AgZn6Ga5 (Pmmm)
functional: r²SCAN
electrons per atom (filled shells, Ga 4p): 2.7
band centre from the Fermi level (filled shells, Ga 4p): -3.93 eV

Ca3Mg3Zn2 (P-62m)
functional: r²SCAN
interband ε2 (3 eV): 3.7
interband ε2 (5 eV): 2.6